compound	symmetry	system	method	remark	result
CdHgSSe	Pm	Bi substituting for Cd (site 1 of 2), 1 in 8	LDA	doubtful: it includes the strain energy of another functional's geometry	ΔE_sub 1.81 eV
Hf3Zr3TaN8	R-3m	neutral N vacancy (5-fold site), 30-atom cell, from the pure elements	HSE	doubtful: it includes the strain energy of another functional's geometry	defect formation enthalpy ΔHf 3.20 eV
BaPd2SnSb	P21/m	(010) surface, 4.7 Å film	GGA-PBEsol	-	γ_surf 0.79 J/m2
LuNiAl2	Cmcm	(001) surface, 6.8 Å film	BLYP	doubtful: it includes the strain energy of another functional's geometry	γ_surf 1.34 J/m2
SrHOCl	P6_3mc	(11-20) slab, film thickness 6.2 Å	AM05	-	calculated band gap 4.60 eV
Y2BiSbO8	Cmmm	(010) slab, film thickness 10.8 Å	SevenNet-0 (machine-learned potential)	-	γ_surf 0.55 J/m2
Al3In3Ga2P2As6	Cm	-	r2SCAN0	-	calculated band gap 2.22 eV
ScPtGa	Pnma	Ta atom occupying a Sc lattice site, 1 out of 8	WC	doubtful: it includes the strain energy of another functional's geometry	ΔE_sub 1.94 eV
Ga4Al3P7	I-4m2	-	r2SCAN+D4	-	calculated max. energy gap near EF 1.886 eV; calculated gap between the highest occupied and lowest unoccupied levels 1.886 eV
NbW2	Cmmm	(100) slab, film thickness 9.6 Å	GGA-PBEsol	-	workfunction 4.31 eV
Cu3NbSe3Te	R3m	-	r²SCAN	-	unit-cell edge length a 8.189 Å; lattice parameter c 9.769 Å
La2AgSi3	P-6m2	-	GGA-PBEsol	-	lowest q = 0 optical phonon frequency ν_opt (minus sign if imaginary) 103.4 1/cm
KGeTe3	P-1	-	HSEsol+SOC	doubtful	harmonic mean of the directional hole effective masses 0.738 m0
AgCuCdSnSe4	C2	-	GGA-PBEsol	-	calculated band gap 0.00 eV
Fe2Ni5	C2/c	-	GGA-PBEsol	without LO-TO splitting	highest phonon wavenumber at q = 0 (without LO–TO splitting) 298 1/cm
CsCo2P2	I4/mmm	(100) slab, film thickness 3.6 Å	GGA-PBEsol	-	workfunction 4.12 eV
HgAlSCl	P3m1	-	r²SCAN	doubtful: it relaxed to a cell whose proportions differ from the given one's by over 8%	harmonic mean of the directional hole effective masses 0.650 m0
Rb2SrSnTe4	I-42m	(100) slab, film thickness 13.0 Å	EV93	-	ionization potential 5.01 eV
CuZn2Al	-	slab model of the (100) surface, about 9 Å thick, orientation given in the ordered crystal's axes, with gold in place of the outermost aluminum	LDA	doubtful	electronic density of states near the Fermi level (within about 0.2 eV) 0.275 states/eV per atom
Ag4Cu	I4/mmm	neutral Cu antisite on the Ag site (next to 8 Ag and 4 Cu), Cu-rich limit, 25-atom supercell	HSE	doubtful: it includes the strain energy of another functional's geometry	defect formation enthalpy ΔHf 0.14 eV
In6NAs5	Cm	neutral H interstitial, 36-atom cell, from the pure elements	MS1	doubtful: it includes the strain energy of another functional's geometry	defect formation enthalpy ΔHf 0.26 eV
Ta2CSeTe	P3m1	-	rev-vdW-DF2	-	mean atomic volume 18.4 A^3/atom
Zr2RuZn	P4/mmm	(110) surface, 9.2 Å film	r²SCAN	-	average nearest-neighbour interatomic distance 2.755 Å; z_max − z_min of the slab's atomic positions 7.010 Å; minimum nearest-neighbour distance 2.665 Å
K2TlInAu4I8	P222	-	PET-MAD-S 1.6 (machine-learned potential)	-	bulk elastic modulus 11 GPa